DFT results

## alpha-cristobalite SiO2 (101) surface carrying 4.9 × 10¹⁴ single silanols/cm², band of the rock of CH3 bonded to N (mixed with the antisymmetric deformation of CH3 bonded to N; Si-N stretch of N bonded to two C and Si; the highest in wavenumber of 4 such; one mode per cell) at the reacting site after the step O-SiMe3* + SiH(NMe2)3 → O-SiH(NMe2)2* + SiMe3(NMe2) (earlier: SiMe3(NMe2) binds at O-H and loses NMe2 as HNMe2), 1.6 nm² supercell
r2SCAN+rVV10 results
remark: such values missed their lab check in r2SCAN+rVV10; the product may have lower forms
harmonic wavenumber: 1329 cm-1
harmonic wavenumber with D in place of H: 1259 cm-1